We ran r²SCAN on triclinic Cr2 S2 Se1 (No. 2) and found that its effective hole mass mh* along the direction of largest mass is 3.21 m0, its separation ΔE between the top valence band and the next lower band at the hole band edge is 0.32 eV, its minimum interband spacing to the next-higher band over near-edge electron states is 0.02 eV and its minimum VB1–VB2 splitting over states near the VBM is 0.23 eV. When Cd2Ga5As5I4 (Imm2) is calculated with r2SCAN+rVV10 (remark: or more), the effective hole mass mh* along the direction of largest mass is 50 m0. We ran r²SCAN on hexagonal Cr4 N5 Nb1 (No. 187) and found that its effective hole mass mh* along the direction of largest mass is 7.81 m0, its separation ΔE between the top valence band and the next lower band at the hole band edge is 0.83 eV, its minimum interband spacing to the next-higher band over near-edge electron states is 0.03 eV and its minimum VB1–VB2 splitting over states near the VBM is 0.63 eV. We ran r2SCAN+rVV10 on rhombohedral Al2 Ca1 P2 (No. 166) and found that its effective hole mass mh* along the direction of largest mass is 0.64 m0, its separation ΔE between the top valence band and the next lower band at the hole band edge is 1.63 eV, its minimum interband spacing to the next-higher band over near-edge electron states is 0.38 eV, its minimum VB1–VB2 splitting over states near the VBM is 1.53 eV, its averaged effective mass of the heavier carrier type (electron or hole) is 0.38 m0 and its e–h directional contrast is 53.1. When chalcopyrite AgInSe2 (I-42d) is calculated with r2SCAN+rVV10, the effective hole mass mh* along the direction of largest mass is 0.76 m0, the separation ΔE between the top valence band and the next lower band at the hole band edge is 0.18 eV, the minimum interband spacing to the next-higher band over near-edge electron states is 2.24 eV and the minimum VB1–VB2 splitting over states near the VBM is 0.10 eV. When triclinic ReSeS (rhenium selenide sulfide) (No. 2) is calculated with r2SCAN+rVV10, the effective hole mass mh* along the direction of largest mass is 2.67 m0, the separation ΔE between the top valence band and the next lower band at the hole band edge is 0.31 eV, the minimum interband spacing to the next-higher band over near-edge electron states is 0.54 eV and the minimum VB1–VB2 splitting over states near the VBM is 0.09 eV. When trigonal Ca1 Ga2 O2 Se2 (No. 164) is calculated with r2SCAN+rVV10, the effective hole mass mh* along the direction of largest mass is 3.48 m0, the separation ΔE between the top valence band and the next lower band at the hole band edge is 0.00 eV, the minimum interband spacing to the next-higher band over near-edge electron states is 0.78 eV, the minimum VB1–VB2 splitting over states near the VBM is 0.00 eV and the average in-plane mh* is 0.62 m0. We ran r²SCAN on rhombohedral Ga1 O6 Pb2 Ta1 (No. 146) and found that its effective hole mass mh* along the direction of largest mass is 0.66 m0, its separation ΔE between the top valence band and the next lower band at the hole band edge is 0.47 eV, its minimum interband spacing to the next-higher band over near-edge electron states is 0.77 eV, its minimum VB1–VB2 splitting over states near the VBM is 0.37 eV, its energy of the lowest opposite-spin conduction state above the conduction band minimum is 0.00 eV and its magnitude of the exchange splitting of the valence band edge is 0.00 eV. We ran r²SCAN on PbS (Immm) and found that its effective hole mass mh* along the direction of largest mass is 0.74 m0, its separation ΔE between the top valence band and the next lower band at the hole band edge is 0.27 eV, its minimum interband spacing to the next-higher band over near-edge electron states is 0.27 eV, its minimum VB1–VB2 splitting over states near the VBM is 0.11 eV, its energy of the lowest opposite-spin conduction state above the conduction band minimum is 0.00 eV and its magnitude of the exchange splitting of the valence band edge is 0.00 eV. In the lab, PbS (halite, Fm-3m) shows a hole mass of 0.1 m_e (density-of-states). We ran r2SCAN+rVV10 on rhombohedral Al1 Se3 Si1 (No. 148) and found that its effective hole mass mh* along the direction of largest mass is 1.05 m0, its separation ΔE between the top valence band and the next lower band at the hole band edge is 0.87 eV, its minimum interband spacing to the next-higher band over near-edge electron states is 0.89 eV and its minimum VB1–VB2 splitting over states near the VBM is 0.56 eV. When monoclinic HgWO4 (mercury(II) tungstate) (No. 13) is calculated with r²SCAN, the effective hole mass mh* along the direction of largest mass is 3.80 m0, the separation ΔE between the top valence band and the next lower band at the hole band edge is 0.35 eV, the minimum interband spacing to the next-higher band over near-edge electron states is 0.45 eV, the minimum VB1–VB2 splitting over states near the VBM is 0.20 eV, the averaged effective mass of the heavier carrier type (electron or hole) is 1.14 m0 and the heavier-to-lighter carrier mean effective mass ratio is 1.07. We ran r2SCAN+rVV10 on Ca3GeTe4 (R3m) and found that its effective hole mass mh* along the direction of largest mass is 0.62 m0, its separation ΔE between the top valence band and the next lower band at the hole band edge is 1.28 eV, its minimum interband spacing to the next-higher band over near-edge electron states is 0.56 eV, its minimum VB1–VB2 splitting over states near the VBM is 1.13 eV and its maximum electron or hole effective mass over all directions is 0.62 m0. We ran r2SCAN+rVV10 on orthorhombic Ra3 S1 Se3 Sn1 (No. 36) and found that its effective hole mass mh* along the direction of largest mass is 3.92 m0, its separation ΔE between the top valence band and the next lower band at the hole band edge is 0.36 eV, its minimum interband spacing to the next-higher band over near-edge electron states is 0.02 eV and its minimum VB1–VB2 splitting over states near the VBM is 0.18 eV. We ran r²SCAN on trigonal Al2 C2 Ca1 (No. 164) and found that its effective hole mass mh* along the direction of largest mass is 1.22 m0, its m*_DOS,h is 1.70 m0, its separation ΔE between the top valence band and the next lower band at the hole band edge is 0.00 eV, its minimum VB1–VB2 splitting over states near the VBM is 0.00 eV and its limited DOS effective mass of electrons is 1.32 m0. We ran r²SCAN on brannerite-type cadmium metavanadate (No. 12) and found that its effective hole mass mh* along the direction of largest mass is 4.14 m0, its separation ΔE between the top valence band and the next lower band at the hole band edge is 0.84 eV, its minimum interband spacing to the next-higher band over near-edge electron states is 0.11 eV, its minimum VB1–VB2 splitting over states near the VBM is 0.47 eV, its energy of the lowest opposite-spin conduction state above the conduction band minimum is 0.00 eV and its magnitude of the exchange splitting of the valence band edge is 0.00 eV. When orthorhombic Pt1 S1 Sn1 (No. 29) is calculated with r2SCAN+rVV10, the effective hole mass mh* along the direction of largest mass is 0.76 m0, the separation ΔE between the top valence band and the next lower band at the hole band edge is 0.73 eV, the minimum interband spacing to the next-higher band over near-edge electron states is 0.26 eV, the minimum VB1–VB2 splitting over states near the VBM is 0.19 eV and the maximum electron or hole effective mass over all directions is 0.76 m0. When rhombohedral Al1 O2 Tl1 (No. 155) is calculated with r²SCAN, the effective hole mass mh* along the direction of largest mass is 1.49 m0, the separation ΔE between the top valence band and the next lower band at the hole band edge is 0.99 eV, the minimum interband spacing to the next-higher band over near-edge electron states is 1.33 eV and the minimum VB1–VB2 splitting over states near the VBM is 0.83 eV. When cubic O6 Si1 Sn1 Sr2 (No. 225) is calculated with r²SCAN, the effective hole mass mh* along the direction of largest mass is 1.73 m0, the separation ΔE between the top valence band and the next lower band at the hole band edge is 0.00 eV, the minimum interband spacing to the next-higher band over near-edge electron states is 3.28 eV and the minimum VB1–VB2 splitting over states near the VBM is 0.00 eV. When trigonal Br4 Cd2 Pt1 Te2 (No. 164) is calculated with r²SCAN (remark: or more), the effective hole mass mh* along the direction of largest mass is 50 m0. We ran r2SCAN+rVV10 on monoclinic Ac1 Rb1 Se4 Si1 (No. 11) and found that its effective hole mass mh* along the direction of largest mass is 39.28 m0, its separation ΔE between the top valence band and the next lower band at the hole band edge is 0.31 eV, its minimum interband spacing to the next-higher band over near-edge electron states is 0.28 eV and its minimum VB1–VB2 splitting over states near the VBM is 0.18 eV. We ran r²SCAN on tetragonal TeO2 (tellurium(IV) oxide) (No. 113) and found that its effective hole mass mh* along the direction of largest mass is 3.22 m0, its minimum same-k energy spacing between the topmost valence band and the next near the valence band maximum is 1.21 eV and its minimum interband spacing to the next-higher band over near-edge electron states is 0.00 eV. We ran r2SCAN+rVV10 on AgHgScI6 (P312) and found that its effective hole mass mh* along the direction of largest mass is 1.36 m0, its separation ΔE between the top valence band and the next lower band at the hole band edge is 0.09 eV, its minimum interband spacing to the next-higher band over near-edge electron states is 0.80 eV, its minimum VB1–VB2 splitting over states near the VBM is 0.00 eV, its maximum electron or hole effective mass over all directions is 1.36 m0 and its larger of the electron and hole density-of-states effective masses is 4.26 m0. We ran r²SCAN on monoclinic Nb3 O10 Pb2 Tl1 (No. 12) and found that its effective hole mass mh* along the direction of largest mass is 8.99 m0, its separation ΔE between the top valence band and the next lower band at the hole band edge is 0.08 eV, its minimum interband spacing to the next-higher band over near-edge electron states is 0.00 eV, its minimum VB1–VB2 splitting over states near the VBM is 0.00 eV, its energy of the lowest opposite-spin conduction state above the conduction band minimum is 0.00 eV and its magnitude of the exchange splitting of the valence band edge is 0.00 eV. We ran r2SCAN+rVV10 on hexagonal As1 K1 Sn1 (No. 186) and found that its effective hole mass mh* along the direction of largest mass is 1.76 m0, its separation ΔE between the top valence band and the next lower band at the hole band edge is 0.83 eV, its minimum interband spacing to the next-higher band over near-edge electron states is 0.56 eV, its minimum VB1–VB2 splitting over states near the VBM is 0.68 eV, its energy of the lowest opposite-spin conduction state above the conduction band minimum is 0.00 eV and its magnitude of the exchange splitting of the valence band edge is 0.00 eV.